{"compound": "cubic IrLiRb2O6", "space_group": "Fm-3m, cubic", "method": "DFT (r2SCAN)", "remark": "doubtful", "direction-averaged hole mass m_h (harmonic mean) [m₀]": 2.575}
{"compound": "hexagonal PdCaO3", "space_group": "P63mc, hexagonal", "method": "DFT (r2SCAN)", "direction-averaged hole mass m_h (harmonic mean) [m₀]": 2.061}
{"compound": "Si3GeSn2", "space_group": "I-4m2", "method": "DFT (PBEsol)", "remark": "doubtful: the gap is so narrow that the bands may be inverted", "direction-averaged hole mass m_h (harmonic mean) [m₀]": 0.082}
{"compound": "CdPb5S2Se4", "space_group": "P1", "method": "DFT (r2SCAN)", "remark": "doubtful", "direction-averaged hole mass m_h (harmonic mean) [m₀]": 0.196}